First-principles data

[r²SCAN] monoclinic Ce2 N2 Pu1 Se2 (C2/m): DFT+SOC formation energy = -1.962 eV/atom, DOS at EF with SOC = 0.50 per eV per atom
[r²SCAN] trigonal Co3 Ge2 Mn1 (P-3m1): Young modulus = 166 GPa, AU = 0.70
[r²SCAN+SOC] orthorhombic In1 Ti2 (Cmcm): MAE/V = 0.16 MJ/m³, magnetic anisotropy energy (MAE) = 0.028 meV per magnetic atom
[HSE06+SOC] orthorhombic CsNa₃P₄O₁₂·4H₂O (Imm2), p-type conduction (remark: The holes are so heavy that they may hop rather than move in bands, which the calculation assumes): Seebeck coefficient S at T = 900 K and doping concentration 1e+18 cm⁻³ = 812 μV/K, Seebeck coefficient S at T = 900 K and doping concentration 1e+19 cm⁻³ = 613 μV/K, Seebeck coefficient S at T = 900 K and doping concentration 1e+20 cm⁻³ = 415 μV/K, Seebeck coefficient S at T = 900 K and doping concentration 1e+21 cm⁻³ = 214 μV/K
[HSE06+SOC] cubic Pt1 Si1 Ti1 (F-43m), conduction electrons: Seebeck coefficient S at T = 600 K and doping concentration 1e+18 cm⁻³ = -639 μV/K, Seebeck coefficient S at T = 600 K and doping concentration 1e+19 cm⁻³ = -442 μV/K, Seebeck coefficient S at T = 600 K and doping concentration 1e+20 cm⁻³ = -254 μV/K, Seebeck coefficient S at T = 600 K and doping concentration 1e+21 cm⁻³ = -130 μV/K
[r²SCAN+SOC] monoclinic Se2 V1 (C2/m): MAE/V = 0.38 MJ/m³, magnetic anisotropy energy (MAE) = 0.15 meV per magnetic atom, magnetocrystalline anisotropy field μ₀H_A = 4.6 T, hardness parameter κ = 3.36, theoretical maximum energy product = 8 kJ/m³
[r²SCAN with HSE06 band edges] orthorhombic Ca4 Mg1 N6 Si2 (Fddd), O_N center, site 32h at 0.09 0.37 0.45, in the growth that favours it most (remark: further charges may be stable): formation energy (EF = Eg/2) = 0.67 eV
[r²SCAN+SOC] trigonal In2 Ti3 V1 (P-3m1): MAE/V = -0.13 MJ/m³, magnetic anisotropy energy (MAE) = -0.087 meV per magnetic atom
[r²SCAN+U] rhombohedral Ca1 Eu1 Te2 (R-3m): TCW = 8.7 K
[r²SCAN+U shifted to the HSE06 gap] monoclinic Br1 Ce2 La1 O4 (P2/m): refractive index at 589 nm for light polarized along b = 2.06, refractive index at 589 nm for light polarized at 34° to a = 2.09, n(589 nm) at 32° from c = 2.15
[r²SCAN+SOC] trigonal Sb2 Sn2 Te5 (P-3m1), p-type conduction (remark: The undoped crystal's own electrons and holes change the coefficient by 10 μV/K or more up to 10¹⁸ per cm³ at 300 K, up to 10¹⁹ at 600 K and up to 10²⁰ at 900 K, and the second set's often at heavier doping and lower temperature too. Those values hang on the gap, and on giving electrons and holes the same relaxation time. r2SCAN usually makes a gap too narrow. HSE06 gives these bands a gap of 0.15 eV): Seebeck coefficient S at T = 600 K and doping concentration 1e+21 cm⁻³ = 65 μV/K
[r²SCAN] cubic Co2 Sc1 (Fd-3m) (remark: without LO-TO splitting): highest-frequency Γ mode without LO–TO splitting = 321 cm-1
[r²SCAN] tetragonal Dy1 Ir2 Si2 (I4/mmm), Ir-193 Mossbauer data: Ir quadrupole splitting = -0.40 mm/s, EFG tensor eigenvalue Vzz for Ir = -2.62 ×10²¹ V/m², quadrupole asymmetry parameter for iridium = 0.00
[r²SCAN] monoclinic O8 V2 W1 (Cm), neutral Va_W center, W-rich (remark: ends as another defect, in which one V atom has moved into the empty site): change in net magnetisation = 0.0 μB
[r²SCAN+rVV10] trigonal Ba1 La1 Pt2 Sb2 (P-3m1): EFG tensor eigenvalue Vzz for Pt = 28.2 ×10²¹ V/m², quadrupole asymmetry parameter for platinum = 0.00
[r²SCAN] rhombohedral Ir1 K2 O7 Sm2 (R-3c): modulus of the iridium nuclear quadrupole coupling e²Qq/h = 147 MHz, highest NQR transition frequency for Ir = 73.6 MHz
[r²SCAN+SOC] Fe3Pt2 (I4/mmm): Pt orbital magnetic moment (spin quantization axis along c) = 0.087 μB, Pt orbital moment for magnetization along the a axis = 0.088 μB
[r²SCAN+U+rVV10 shifted to the HSE06 gap] triclinic F2 Fe1 O2 (P-1): refractive index at 589 nm for light polarized at 30° to a = 1.47, n(589 nm) at 62° from c = 1.48, n(589 nm) at 29° from c = 1.68
[r²SCAN] tetragonal Fe1 Mg1 Sc2 (P4/mmm): TC = 801 K, mean-field estimate of the ordering temperature = 1130 K, TCW = 1130 K, magnon energy bandwidth = 458 meV
[HSE06] hexagonal Ba3 Ir2 La1 O9 (P6₃/mmc): highest Ir on-site moment magnitude within atom-centered spheres = 0.59 μB
[r²SCAN+rVV10 shifted to the HSE06 gap] Ca2AsP (R3m): 589 nm absorption coefficient due to k-conserving transitions = 7.8 per μm
[r²SCAN] tetragonal Mn1 Mo1 Pt2 (P4/mmm): EFG tensor eigenvalue Vzz for Pt = 0.35 ×10²¹ V/m², quadrupole asymmetry parameter for platinum = 0.00
[r²SCAN+rVV10] P-6m2 LiPd(10-10) on Fm-3m TbAs(100) (remark: the work of separation and contact potential missed their lab checks): work of separation W_sep = 1.89 J/m², ΔΦ (LiPd relative to TbAs) = -0.82 eV
[r²SCAN with HSE06 band edges] monoclinic Ge1 Nb2 O6 (Cc), Cl_O center, site 4a at 0.06 0.08 0.29, in the growth that favours it most (remark: further charges may be stable): formation energy (EF = Eg/2) = 0.74 eV